crystal; symmetry; functional; r2SCAN electron mean free path at 300 K [nm]
Sc3Be2Si2As; R-3m; phonons alone in r2SCAN, at 300 K; 10.5
MgNiAl2; Cmcm; phonons alone in r2SCAN, at 300 K; 15.5
Li4PtAg; P-3m1; phonons alone in r2SCAN, at 300 K; 13.7
La3GaBr3; Pm-3m; phonons alone in r2SCAN, at 300 K; 13.9